First-principles data

* cubic BN, rhodium-for-boron substitution: r2SCAN (remark: this charge state isn't settled) minimum Rh–N interatomic distance in charge state 0 1.88 angstrom, Rh off-site displacement, q = 0 0.01 angstrom